formula & symmetry & functional & result \\
\hline
FrAl5S8 & C2/m & DFT-r2SCAN & electron effective mass m$_{e}$* at 16° from the (001) normal 0.52 mₑ; electron effective mass along [010] 0.61 mₑ; effective electron mass at 16° to the a direction 0.85 mₑ \\
hannayite ((NH$_{4}$)$_{2}$Mg$_{3}$(HPO$_{4}$)$_{4}$·8H$_{2}$O) & - & r2SCAN+rVV10 & m$_{e}$* (6° from [01$\bar{1}$]) 0.50 mₑ; m$_{e}$* (27° from [111]) 0.51 mₑ; m$_{e}$* (17° from [1$\bar{1}$$\bar{1}$]) 0.52 mₑ \\
F$_{2}$O$_{5}$S$_{2}$ & P$\bar{4}$2$_{1}$c & r2SCAN+rVV10 & electron effective mass in the ab plane 0.73 mₑ; c-axis electron effective mass 0.87 mₑ \\
AgCa$_{2}$Te$_{4}$Y & P2/m & r2SCAN+rVV10 & electron effective mass along [010] 0.25 mₑ; effective electron mass m*$_{e}$ (∥ [101]) 0.29 mₑ; effective electron mass m*$_{e}$ (∥ [10$\bar{1}$]) 9.3 mₑ \\